First-principles data

GaAl4P5 [I-4, #82] (+1% (110) biaxial strain) was studied in HSE, where its theoretical direct band gap equals 2.680 eV.
Within DFT-LDA, ZrO2 [C2/m, #12] (remark: doubtful: it includes the strain energy of another functional's geometry) is found to have a ΔEf of -3.8 eV per atom. Experimentally, ZrO2 (monoclinic, P21/c) has a formation enthalpy of -261.5 kcal/mol (298 K).